DFT results

## the reaction Mo(CH2CHCHCH2)3* → Mo(CH2CHCHCH2)2(CH2CHCCH2)* + H* on Mo(110) precovered with 11.4 O per nm², 1.75 nm² cell
harmonic transition-state theory on rev-vdW-DF2 results
remark: this method missed its lab check on clean surfaces' barriers; the layer has a lower arrangement that the search missed; the barrier may be far too high, as the path may not begin at the reactant's lowest pose; the layer rearranges into a higher form than its reference, and a lower one may exist; may be too fast, as any rise to the separated fragments isn't counted
log10 of the forward rate constant in s⁻¹ (200 °C): 0.3
log10 of the forward rate constant in s⁻¹ (300 °C): 2.6
log10 of the forward rate constant in s⁻¹ (400 °C): 4.2

## α-quartz germania (space group P3121), pair made of a N dopant on an O site and an Al dopant on a Ge site, charge 0, spin 1, about C1 symmetry, nucleus: Ge with 3 O at 1.73 Å and 1 N at 1.88 Å, 1.88 Å from the atom with the most spin
PBEsol on HSE06 geometries results
remark: the isotropic part lacks core polarization
isotropic ⁷³Ge hyperfine coupling a: 14.5 MHz
axial ⁷³Ge hyperfine coupling b (A∥ = a + 2b): 0.46 MHz

## HNMe2 adsorbed on fluorinated anatase TiO2(001), with 4.7 terminal F per nm², intact molecule, surface coverage 0.78 nm^-2
r2SCAN+rVV10 results
remark: the real surface's reconstruction is left out
deformation energy of the surface: 0.76 eV
deformation energy of the adsorbate: 0.05 eV
interaction energy of the deformed adsorbate and surface: -2.44 eV
nonlocal dispersion term of the adsorption energy: -0.35 eV

## Ni2Al3 (space group P-3m1), vacancy-assisted Hf migration, Hf_Ni + V_Ni start, lowest-energy pair with Hf on the Al site, rich limits from the elemental phases or spontaneous vacancy formation, competing phases ignored
PBEsol on r2SCAN geometries results
remark: the same calculation in r2SCAN missed its lab check; may not be converged with the cell's size; an upper bound; diffusion in real samples may be far faster
activation energy of diffusion with equilibrium vacancies (Ni-rich): 2.64 eV
activation energy of diffusion with equilibrium vacancies (Al-rich): 1.09 eV